With r2SCAN+rVV10, we obtain for triclinic C6H8ClN3O5 (P-1, no. 2) a Vzz at the Cl nucleus of -1.12 ×10²¹ V/m², a ηQ(Cl) of 0.45, a Cl quadrupolar coupling magnitude of 2.21 MHz and a highest zero-field quadrupole resonance frequency of the Cl nuclei of 1.14 MHz. Calculations on La2YPt4Ga3 (P-4m2) with r²SCAN yield a Vzz at the La nucleus of 6.97 ×10²¹ V/m², a ηQ(La) of 0.56, a La quadrupolar coupling magnitude of 34.7 MHz, a highest zero-field quadrupole resonance frequency of the La nuclei of 7.20 MHz, a Vzz at the Y nucleus of 6.96 ×10²¹ V/m² and a ηQ(Y) of 0.00. Calculations on orthorhombic AlBiCaO4 (Cmcm, no. 63) with r²SCAN yield a Vzz at the Ca nucleus of -3.04 ×10²¹ V/m², a ηQ(Ca) of 0.22, a Ca quadrupolar coupling magnitude of 3.00 MHz, a highest zero-field quadrupole resonance frequency of the Ca nuclei of 0.639 MHz, a Vzz at the Bi nucleus of 30.4 ×10²¹ V/m² and a ηQ(Bi) of 0.41. With r2SCAN+rVV10, we obtain for orthorhombic Cs2Sb2Sn (Ibam, no. 72) a Vzz at the Cs nucleus of 6.92 ×10²¹ V/m², a ηQ(Cs) of 0.48, a Cs quadrupolar coupling magnitude of 0.574 MHz, a highest zero-field quadrupole resonance frequency of the Cs nuclei of 0.120 MHz, a Vzz at the Sn nucleus of 0.53 ×10²¹ V/m² and a ηQ(Sn) of 0.09. With r²SCAN, we obtain for tetragonal In2O6Sr3 (I4/mmm, no. 139) a Vzz at the In nucleus of 6.31 ×10²¹ V/m², a ηQ(In) of 0.00, an In quadrupolar coupling magnitude of 118 MHz and a highest zero-field quadrupole resonance frequency of the In nuclei of 19.6 MHz. Calculations on tetragonal AmBCuO5Ra (P4bm, no. 100) with r2SCAN+U yield a Vzz at the Ra nucleus of 18.1 ×10²¹ V/m², a ηQ(Ra) of 0.01, a Vzz at the Cu nucleus of -7.59 ×10²¹ V/m², a ηQ(Cu) of 0.05, a Cu quadrupolar coupling magnitude of 40.4 MHz and a highest zero-field quadrupole resonance frequency of the Cu nuclei of 20.2 MHz. With r2SCAN+rVV10, we obtain for Rb2Sc2USe6 (C2/m) a Vzz at the Rb nucleus of -5.46 ×10²¹ V/m², a ηQ(Rb) of 0.06, a Rb quadrupolar coupling magnitude of 17.6 MHz, a highest zero-field quadrupole resonance frequency of the Rb nuclei of 8.82 MHz, a Vzz at the Sc nucleus of 0.151 ×10²¹ V/m² and a ηQ(Sc) of 0.25. Calculations on Cs2MoAs2O9 (P-1) with r²SCAN yield a Vzz at the Mo nucleus of 8.60 ×10²¹ V/m², a ηQ(Mo) of 0.90, a Mo quadrupolar coupling magnitude of 4.58 MHz and a highest zero-field quadrupole resonance frequency of the Mo nuclei of 1.23 MHz. Calculations on cubic Pd3Te4V (P-43m, no. 215) with r2SCAN+rVV10 yield a Vzz at the Pd nucleus of -3.33 ×10²¹ V/m², a ηQ(Pd) of 0.00, a Pd quadrupolar coupling magnitude of 53.1 MHz, a highest zero-field quadrupole resonance frequency of the Pd nuclei of 15.9 MHz, a Vzz at the V nucleus of 0.00 ×10²¹ V/m² and a Vzz at the Te nucleus of -20.9 ×10²¹ V/m². Calculations on monoclinic AmHO5S (P21/c, no. 14) with r²SCAN yield a Vzz at the H nucleus of 4.06 ×10²¹ V/m², a ηQ(H) of 0.02, a H quadrupolar coupling magnitude of 0.281 MHz, a highest zero-field quadrupole resonance frequency of the H nuclei of 0.212 MHz, a Vzz at the S nucleus of 1.50 ×10²¹ V/m² and a ηQ(S) of 0.47. With r²SCAN, we obtain for monoclinic F5InLiRb (C2/c, no. 15) a Vzz at the Rb nucleus of 6.45 ×10²¹ V/m², a ηQ(Rb) of 0.22, a Rb quadrupolar coupling magnitude of 20.8 MHz, a highest zero-field quadrupole resonance frequency of the Rb nuclei of 10.5 MHz, a Vzz at the Li nucleus of -0.021 ×10²¹ V/m² and a ηQ(Li) of 0.93. With r²SCAN, we obtain for hexagonal Ga2InNi3 (P6/mmm, no. 191) a Vzz at the Ni nucleus of 2.58 ×10²¹ V/m², a ηQ(Ni) of 0.48, a Ni quadrupolar coupling magnitude of 10.1 MHz, a highest zero-field quadrupole resonance frequency of the Ni nuclei of 5.25 MHz, a Vzz at the In nucleus of 35.5 ×10²¹ V/m² and a ηQ(In) of 0.00.